Computed values

ZrO2 in the monoclinic P21/c phase with cation-site fractions of 6.25% Ga and 6.25% Sc and a compensating O-site vacancy fraction of 3.12%, stress-free, one quasi-random Zr28Ga2Sc2O62 cell by r²SCAN (remark: not checked against measurements) -> theoretical energy band gap (counting any defect levels) 4.00 eV
SiO2 (amorphous, 4.1 surface OH per nm²), surface O atom (bonded to Si, and to Ta of the adsorbate; level with the adsorbate-free surface's top heavy atom; one of 2 alike) beside the adsorbed product of the step O-H* + O-TaCl4* → (O)2TaCl3* + HCl (earlier: TaCl5 binds at O-H and loses Cl as HCl), coverage 0.69 per nm² by r²SCAN+rVV10 (remark: one small patch, and a learned potential made the glass; the surface is metastable, as it has a lower form; the product may have lower forms) -> oxygen–silicon bond length 1.61 Å, O–Ta bond length to the adsorbate 1.89 Å
h-BN-like GaN with 8.33% La substitution on the cation sublattice, layers constrained to be planar, stress-free, one quasi-random Ga44La4N48 cell by LDA (remark: not checked against measurements) -> lattice parameter a 3.358 Å, cell parameter c 4.744 Å
t-Hf0.5Zr0.5O2 (space group P42/nmc) co-doped with 6.25% La and 3.12% Ge on cation sites plus 1.56% compensating V_O per O site, stress-free, one quasi-random Zr15Hf14La2GeO63 cell by r²SCAN+rVV10 (remark: not checked against measurements) -> ε∞ (mean) 4.87